DFT results

[LDA] Sc2AlN3 (10-10) (P-3m1, No. 164), 10.8 Å film: calculated min. direct gap = 0.984 eV